Calculations on Si: the Si(001) surface with 1 As, 2 B and 1 H added, structure 3719d0 with PBEsol yield an energy from the start of -0.13 eV.